{"formula": "PdPtAg10", "sg": "C2/m", "xc": "rVV10", "remark": "doubtful: it includes the strain energy of another functional's geometry", "mixing energy relative to PdAg₅ and PtAg₅ in the Cmmm structure [meV/atom]": -1.782}